Calculated properties

Crystal & System & Theory & Remark & Bond length Cu-H [Å] & Shortest bond length Cu-Cu [Å] & Longest bond length Cu-Cu [Å] & Bond length Cu-Si (to the adsorbate) [Å] \\
\hline
pristine copper (111) substrate & surface Cu atom (bonded to H and 9 Cu, and to Si of the adsorbate; 0.1 Å above the adsorbate-free surface's top heavy atom) beside reacted SiHCl3 (split into Cl2HSi (on Cu) and Cl (on Cu)), coverage 1.14 per nm² & r²SCAN+rVV10 & other products may be lower & 1.71 & 2.46 & 2.58 & 2.36 \\